Simulation summary

hydrogenated amorphous silicon carbide (a-SiC:H, 42 at.% H, Si40C44H60 cell), reaction Si-C + HCl → Si-Cl + H-C of one molecule with one Si-C bond, one selected 1.88 Å bond with a low TS, the attacked Si bonded to 3 C and 1 Si, the leaving C bonded to 2 H and 2 Si at 111°, 111° and 112° to the bond by r2SCAN on r2SCAN+rVV10 geometries (remark: not checked against measurements; the glass is a bond-switching model) => energy of the molecule beside the bond before it reacts (relative to the free gas and the empty glass) -0.06 eV
hydrogenated amorphous silicon, with 10% H (modelled as H12Si108), reaction Si-H + H2S → Si-SH + H2 of one molecule with one Si-H bond, at one 1.49 Å bond picked as typical, with the attacked Si bonded to 2 H and 2 Si, and the leaving H to 1 Si by PBE0-D3(BJ) on r2SCAN+rVV10 geometries (remark: not checked against measurements; a learned potential made the glass; some cells of the glass have a lower form) => energy of the molecule beside the bond before it reacts (relative to the free gas and the empty glass) -0.01 eV
a-Al3O3N, reaction Al-O + NH3 → Al-NH2 + H-O of one molecule with one Al-O bond, at one 1.78 Å bond picked for a low transition state and for a low product, with the attacked Al bonded to 4 O and 1 N, and the leaving O to 3 Al at angles of 131° and 134° to the bond by rev-vdW-DF2 on r2SCAN+rVV10 geometries (remark: not checked against measurements; a learned potential made the glass; other bonds change too; the search is unsure in glasses with a metal) => energy of the molecule beside the bond before it reacts (relative to the free gas and the empty glass) 0.67 eV
amorphous GeSe, reaction Ge-Se + HCl → Ge-Cl + H-Se of one molecule with one Ge-Se bond, at one 2.43 Å bond picked as typical, with the attacked Ge bonded to 2 Se and 1 Ge, and the leaving Se to 2 Ge at an angle of 104° to the bond by rev-vdW-DF2 on r2SCAN+rVV10 geometries (remark: not checked against measurements; a learned potential made the glass) => energy of the molecule beside the bond before it reacts (relative to the free gas and the empty glass) 0.25 eV
a-Hf2Si2O5N2, reaction Hf-O + H2 → Hf-H + H-O of one molecule with one Hf-O bond, at one 1.96 Å bond picked for a low transition state, with the attacked Hf bonded to 4 O and 2 N, and the leaving O to 1 Si and 1 Hf at an angle of 131° to the bond by PBE0-D3(BJ) on r2SCAN+rVV10 geometries (remark: not checked against measurements; a learned potential made the glass; the search is unsure in glasses with a metal) => energy of the molecule beside the bond before it reacts (relative to the free gas and the empty glass) 0.18 eV
amorphous As2Se3, reaction As-As + H2 → As-H + H-As of one molecule with one As-As bond, at one 2.54 Å bond picked as typical, with the attacked As bonded to 2 Se and 1 As, and the leaving As to 2 Se and 1 As at angles of 86° and 96° to the bond by rev-vdW-DF2 on r2SCAN+rVV10 geometries (remark: not checked against measurements; a learned potential made the glass) => energy of the molecule beside the bond before it reacts (relative to the free gas and the empty glass) 0.17 eV
organosilicate glass (SiCOH) with one methyl group to three Si (modelled as Si30C10O55H30), reaction Si-O + HBr → Si-Br + H-O of one molecule with one Si-O bond, at one 1.62 Å bond picked as typical, with the attacked Si bonded to 4 O, and the leaving O to 2 Si at an angle of 137° to the bond by r2SCAN+rVV10 (remark: not checked against measurements; the glass is a bond-switching model) => energy of the molecule beside the bond before it reacts (relative to the free gas and the empty glass) -0.01 eV
amorphous SiOCN containing 11 atomic percent hydrogen (modeled as Si40O40N18C10H14), reaction Si-N + H2S → Si-SH + H-N of one molecule with one Si-N bond, a single 1.74 Å bond taken as typical, Si under attack has 2 Si–O and 2 Si–N bonds, leaving N bridges 3 Si with angles of 107° and 124° to the attacked bond by r2SCAN on r2SCAN+rVV10 geometries (remark: not checked against measurements; the glass is a bond-switching model) => energy of the molecule beside the bond before it reacts (relative to the free gas and the empty glass) -0.30 eV